With DFT-r2SCAN, we obtain for Hf₂Zr₂N₃ (space group R3m) (uniaxially strained by +1.6% along [0001]) a mean atomic volume of 14 Å3/atom.

With SevenNet-l3i5 (machine-learned potential), we obtain for Fe₃Ir₂PdNi₆ (space group Pmm2) (+2.4% biaxial strain in (001), no Poisson relaxation) an energy relative to the unstrained structure of 18.24 meV atom⁻¹ and a half-trace of the in-plane stress tensor (compression negative) of 9.574 GPa.

With PET-OMat-S (machine-learned potential), we obtain for Mg₂Lu₂Pt₃ (space group R3̄m) a mean atomic volume of 20 Å3/atom.

With DFT-PBEsol, we obtain for Ni₂AgCu₅ (space group C2/m) ((010) biaxial strain, ε = -2%) a maximum first-shell bond length around copper of 2.623 angstrom and a (010) out-of-plane strain of 2.113 %.

Calculations on C4H15B11Br6Pb (space group P-1) with PET-MAD-S 1.6+D3(BJ) (machine-learned potential) yield a GH of 6.05 GPa, a Hill-averaged Young's modulus of 15.27 GPa and a Poisson's ratio (Voigt–Reuss–Hill average) of 0.263.

Calculations on GeSe₂ (space group I4̄2d) ((110) biaxial strain, ε = -0.5%) with DFT (LDA) (remark: doubtful: it relaxed to a cell whose proportions differ from the given one's by over 8%) yield an energy relative to the unstrained structure of 0.203 meV atom⁻¹ and a half-trace of the in-plane stress tensor (compression negative) of -0.259 GPa.

Calculations on Y₂SnC (space group P6₃/mmc) with rev-vdW-DF2 yield a density of states within about 0.2 eV of the Fermi energy of 0.381 states/eV per atom.

Calculations on YInOSe₂ (space group P4/nmm) with DFT-HSE06 yield a calculated electronic band gap of 1.6 eV.